Simulation summary

[rev-vdW-DF2//r2SCAN+rVV10] clean ruthenium (0001) surface, reaction [C2H5S2]* + Ru(tmm)(CO)3 → [C2H5S2]Ru(tmm)(CO)2* + CO (Ru(tmm)(CO)3 = tricarbonyl(trimethylenemethane)ruthenium) at a full inhibitor layer of 1,2-ethanedithiol (bound by ethanedithiol → C2H5S2* + ½ H2; 3.2 per nm²), A = 1.57 nm² per cell (remark: not checked against measurements; the top may be a constrained point on the way into the layer): transition-state energy (relative to the separated reactants) = 0.98 eV
[r2SCAN+rVV10] bare W(110), reaction HfCl4 → HfCl3* + Cl* at a full inhibitor layer of butanethiol (bound by BuSH → C4H9S* + ½ H2; 6.1 per nm²), less one molecule per cell,, 1.48 nm² cell (remark: not checked against measurements; the inhibitors move aside, over an unknown barrier; the reference layer relaxed to a lower form; the top may be a constrained point on the way into the layer; the top of the way in, as none of the reaction's own was located): transition-state energy (relative to the separated reactants) = 0.53 eV, shift of the transition-state energy by the inhibitor (inhibited less uninhibited surface, each at its best site) = 3.55 eV
[HSE06-D3(BJ)//r2SCAN+rVV10] a-SiO2 with a surface OH coverage of 4.1 per nm², reaction O-H* + GaCl3 → O-GaCl2* + HCl at a full inhibitor layer of (dimethylamino)trimethylsilane (bound by SiMe3(NMe2) + H* → SiC3H9* + C2H7N; 2.8 per nm²), less one molecule per cell,, A = 1.45 nm² per cell (remark: not checked against measurements; one patch of a glass that a learned potential made; the slab has a lower form): transition-state energy (relative to the separated reactants) = -0.17 eV, activation barrier (from the adsorbed state) = 0.94 eV, shift of the transition-state energy by the inhibitor (inhibited less uninhibited surface, each at its best site) = 0.29 eV, reaction energy (from the separated reactants to the adsorbed products) = -0.58 eV, reaction energy (from the separated reactants to the separated products) = -0.12 eV
[optB88-vdW//r2SCAN+rVV10] a-Si3N4 with an areal density of 4.3 per nm² for NH2 and 4.3 per nm² for NH, reaction N-H* + Ru(EtCp)2 → N-Ru(EtCp)* + EtCpH (Ru(EtCp)2 = bis(ethylcyclopentadienyl)ruthenium) at a full inhibitor layer of pinacolborane (bound by HBpin + H* → BC6H12O2* + H2; 1.7 per nm²), A = 1.16 nm² per cell (remark: not checked against measurements; its edge-sharing tetrahedra may be unusually reactive; one patch of a glass that a learned potential made; the slab has a lower form): transition-state energy (relative to the separated reactants) = 1.48 eV, activation barrier (from the adsorbed state) = 2.46 eV, shift of the transition-state energy by the inhibitor (inhibited less uninhibited surface, each at its best site) = 0.18 eV, reaction energy (from the separated reactants to the adsorbed products) = 0.99 eV, reaction energy (from the separated reactants to the separated products) = 2.21 eV
[optB88-vdW//r2SCAN+rVV10] clean copper (111) surface, reaction HfCp2Me2 → Hf(C5H5)2Me* + Me* (HfCp2Me2 = bis(cyclopentadienyl)dimethylhafnium) at a full inhibitor layer of butanethiol (bound by BuSH → C4H9S* + ½ H2; 6.1 per nm²), less one molecule per cell,, A = 1.48 nm² per cell (remark: not checked against measurements; from a constrained structure, not a true saddle): transition-state energy (relative to the separated reactants) = 3.22 eV, activation barrier (from the adsorbed state) = 4.03 eV, shift of the transition-state energy by the inhibitor (inhibited less uninhibited surface, each at its best site) = 3.31 eV
[r2SCAN+rVV10] clean molybdenum (110) surface, reaction [C6H5N]H* + InCp → [C6H5N]In* + CpH (InCp = (cyclopentadienyl)indium) at a full inhibitor layer of aniline (bound by aniline → C6H6N* + ½ H2; 2.6 per nm²), A = 1.54 nm² per cell (remark: not checked against measurements; an unconfirmed saddle): transition-state energy (relative to the separated reactants) = 1.17 eV, activation barrier (from the adsorbed state) = 1.73 eV
[ωB97M-V//r2SCAN+rVV10] a-HfO2 with a surface OH coverage of 6.7 per nm², reaction O-H* + Hf(NMe2)4 → O-Hf(NMe2)3* + HNMe2 (Hf(NMe2)4 = tetrakis(dimethylamido)hafnium) at a full inhibitor layer of pinacolborane (bound by HBpin + H* → BC6H12O2* + H2; 3.3 per nm²), less one molecule per cell,, A = 1.19 nm² per cell (remark: not checked against measurements; a surface atom is drawn up, over an unknown barrier; an unconfirmed saddle; one patch of a glass that a learned potential made): transition-state energy (relative to the separated reactants) = 1.65 eV, activation barrier (from the adsorbed state) = 2.73 eV, shift of the transition-state energy by the inhibitor (inhibited less uninhibited surface, each at its best site) = 3.78 eV
[optB88-vdW//r2SCAN+rVV10] Si0.5Ge0.5(100) with Si-OH and Ge-H on every dimer, zigzagging between the two sides of the row, reaction O-H* + MoOCl4 → O-MoOCl3* + HCl, A = 1.22 nm² per cell (remark: r2SCAN+rVV10 missed its lab check on barriers; one random arrangement of the alloy): transition-state energy (relative to the separated reactants) = -1.08 eV
[RPBE//r2SCAN+rVV10] amorphous RuO2 film on Ru(0001) bearing 3.8 OH/nm² (model of the native oxide on Ru), reaction MoO2Br2 → MoO2Br* + Br*, A = 1.57 nm² per cell (remark: r2SCAN+rVV10 missed its lab check on barriers; its electronic state is in doubt; one patch of a glass that a learned potential made; the saddle may be that of another motion): transition-state energy (relative to the separated reactants) = 0.75 eV
[optB88-vdW//r2SCAN+rVV10] bare TiN(100), reaction MoCl5 → MoCl4* + Cl* at a full inhibitor layer of 1,2-ethanedithiol (bound by ethanedithiol → C2H5S2* + ½ H2; 3.4 per nm²), 1.78 nm² cell (remark: not checked against measurements; other bonds change too; the inhibitors move aside, over an unknown barrier; the reference layer relaxed to a lower form; the top may be a constrained point on the way into the layer): transition-state energy (relative to the separated reactants) = -1.29 eV, shift of the transition-state energy by the inhibitor (inhibited less uninhibited surface, each at its best site) = 3.78 eV
[r2SCAN+rVV10] hydroxylated w-ZnO(0001) with 5.6 bridging OH nm⁻², reaction [C4H9S]* + MoO2Cl2 → Cl* + [C4H9S]MoO2Cl at a full inhibitor layer of butanethiol (bound by BuSH + OH* → C4H9S* + H2O; 5.5 per nm²), less one molecule per cell,, A = 1.44 nm² per cell (remark: not checked against measurements; from a constrained structure, not a true saddle; the polar slab has an unscreened field; the top may be a constrained point on the way into the layer): transition-state energy (relative to the separated reactants) = 0.28 eV
[optB88-vdW//r2SCAN+rVV10] native cobalt oxide, modelled as wurtzite CoO(0001) with 5.7 bridging OH/nm², reaction C6H11* + H2O → C6H12O + H* at a full inhibitor layer of 3-hexyne (bound by hexyne + H* → C6H11*; 2.8 per nm²), A = 1.40 nm² per cell (remark: r2SCAN+rVV10 missed its lab check on layers' densities and losses; a higher saddle may lie on the way; a lower path may exist; this method nearly closes the oxide's gap): transition-state energy (relative to the separated reactants) = 1.25 eV
[optB88-vdW//r2SCAN+rVV10] clean platinum (111) surface, reaction Ru(tmm)(CO)3 → Ru(tmm)(CO)2* + CO* (Ru(tmm)(CO)3 = tricarbonyl(trimethylenemethane)ruthenium) at a full inhibitor layer of butylphosphonic acid (bound by BuPO3H2 → PC4H10O3* + ½ H2; 4.8 per nm²), A = 1.67 nm² per cell (remark: not checked against measurements; from a constrained structure, not a true saddle; the inhibitors move aside, over an unknown barrier): transition-state energy (relative to the separated reactants) = 3.02 eV, activation barrier (from the adsorbed state) = 3.49 eV, shift of the transition-state energy by the inhibitor (inhibited less uninhibited surface, each at its best site) = 6.05 eV
[optB88-vdW//r2SCAN+rVV10] amorphous WO3 with 4.1 OH per nm² (a model of tungsten's native oxide), reaction O-H* + MoCl5 → O-MoCl4* + HCl at a full inhibitor layer of acetic acid (bound by AcOH + OH* → C2H3O2* + H2O; 3.4 per nm²), 1.46 nm² cell (remark: not checked against measurements; an unconfirmed saddle; may be too low, as electrons probably enter the slab's coarsely sampled conduction band; one patch of a glass that a learned potential made): transition-state energy (relative to the separated reactants) = 0.54 eV, activation barrier (from the adsorbed state) = 1.76 eV, shift of the transition-state energy by the inhibitor (inhibited less uninhibited surface, each at its best site) = 0.91 eV
[r2SCAN+rVV10] Cu2O(100) with 5.6 bridging OH per nm² (a model of copper's native oxide), carrying the product of O-H* + CoCp2 → O-Co(C5H5)* + CpH, reaction Co(C5H5)* + H2 → CoH(C5H5)* + H* (with that H on an atom that held the fragment), 1.43 nm² cell (remark: not checked against measurements; a spin crossing wasn't calculated; the precursor's own reaction is doubtful): transition-state energy (relative to the separated reactants) = 0.75 eV
[rev-vdW-DF2//r2SCAN+rVV10] (NH2 + H)/Si(100)-(2×1) (1 NH2 and 1 H per dimer, all NH2 on the same side of the row), reaction [C4H9S]* + Ru(EtCp)2 → EtCp* + [C4H9S]Ru(EtCp) (Ru(EtCp)2 = bis(ethylcyclopentadienyl)ruthenium) at a full inhibitor layer of butanethiol (bound by BuSH + NH2* → C4H9S* + NH3; 3.4 per nm²), less one molecule per cell,, A = 1.18 nm² per cell (remark: not checked against measurements; a higher saddle may lie on the way; from a constrained structure, not a true saddle): transition-state energy (relative to the separated reactants) = 2.63 eV